1. AgCuFeCrO₄ in R3m, No. 160: r2SCAN+U (remark: the magnetic order is undecided) total magnetic moment per atom 0.25 μB/atom
2. Na₃Li₂Fe₃Zr₂Ti₂O₁₅ in P3, No. 143: DFT-r2SCAN total magnetic moment per atom 0.00 μB/atom
3. O1-NiO2 in P-3m1: r2SCAN+U total magnetic moment per atom 0.00 μB/atom
4. MgSn2As2 in I41/amd: r2SCAN+rVV10 total magnetic moment per atom 0.00 μB/atom
5. Li₆Nb₄Mn₅H₃₀ in C2/m, No. 12: DFT-r2SCAN (remark: the magnetic order is undecided) total magnetic moment per atom 0.02 μB/atom
6. Cu2CoScO5 in P-1: r2SCAN+U total magnetic moment per atom 0.00 μB/atom
7. In2GeSe5 in Pnma: r2SCAN+rVV10 total magnetic moment per atom 0.00 μB/atom
8. SrSb₂Te₄ in Pnma, No. 62: DFT-r2SCAN total magnetic moment per atom 0.00 μB/atom
9. Ti₃C in Cm, No. 8: DFT-r2SCAN total magnetic moment per atom 0.00 μB/atom
10. Y₂(CN₂)₃ in R-3c, No. 167: r2SCAN+rVV10 total magnetic moment per atom 0.00 μB/atom
11. BaMg₂In₂N₄ in P4₂/n, No. 86: DFT-r2SCAN total magnetic moment per atom 0.00 μB/atom
12. SnIrTeSe₆ in P-31m, No. 162: r2SCAN+rVV10 total magnetic moment per atom 0.00 μB/atom
13. InRhVO₆ in P-1, No. 2: DFT-r2SCAN (remark: the magnetic order is undecided) total magnetic moment per atom 0.10 μB/atom
14. Bi₂SO₅ in P1, No. 1: r2SCAN+rVV10 total magnetic moment per atom 0.00 μB/atom
15. ZrVGe₂ in Cmcm, No. 63: DFT-r2SCAN total magnetic moment per atom 0.00 μB/atom
16. VSbO4 in I41md: r2SCANh total magnetic moment per atom 0.33 μB/atom
17. MoO in I4/mmm, No. 139: DFT-r2SCAN total magnetic moment per atom 0.00 μB/atom
18. MgAl₂(CN₂)₄ in R-3m, No. 166: r2SCAN+rVV10 total magnetic moment per atom 0.00 μB/atom
19. Cu₃Si₃B₂ in R-3m, No. 166: DFT-r2SCAN total magnetic moment per atom 0.00 μB/atom
20. Co₃RhSi₂ in R-3m, No. 166: DFT-r2SCAN (remark: the magnetic order is undecided) total magnetic moment per atom 0.61 μB/atom
21. Bi₂O(SO₂)S in Cmme, No. 67: r2SCAN+rVV10 total magnetic moment per atom 0.00 μB/atom
22. SnNb2SbO7F in P21: DFT-HSE06 total magnetic moment per atom 0.00 μB/atom
23. FeB-type ZrGe: DFT-r2SCAN total magnetic moment per atom 0.00 μB/atom
24. η-Fe₅Si₃: DFT-r2SCAN total magnetic moment per atom 0.00 μB/atom; vs experiment: saturation moment per atom 0.606 μB (D8_8 (Mn5Si3 type), 0 K)
25. ZrB₈ in Cm, No. 8: DFT-r2SCAN total magnetic moment per atom 0.00 μB/atom
26. HfSbSiSe₆ in P2₁/c, No. 14: r2SCAN+rVV10 total magnetic moment per atom 0.00 μB/atom
27. SrBiNbO₅ in P2₁/c, No. 14: DFT-r2SCAN total magnetic moment per atom 0.00 μB/atom
28. pyrochlore Y₂Ru₂O₇: DFT-r2SCAN (remark: the magnetic order is undecided) total magnetic moment per atom 0.00 μB/atom
29. CuAl₃O₆ in R3, No. 146: DFT-r2SCAN total magnetic moment per atom 0.20 μB/atom
30. B2 RbCl: r2SCAN+rVV10 total magnetic moment per atom 0.00 μB/atom
31. Ca₂CuIn in Pmmn, No. 59: DFT-r2SCAN total magnetic moment per atom 0.00 μB/atom
32. EuCo₂C₂ in I4/mmm, No. 139: DFT-r2SCAN total magnetic moment per atom 1.36 μB/atom